Task: estimate the DFT (PBEsol) result for BaSnP2O8 (space group P-3m1).
Answer: G_H 41.02 GPa, Hill Young's modulus E_H 104.4 GPa, C11 182.4 GPa, C12 76.41 GPa and C13 35.73 GPa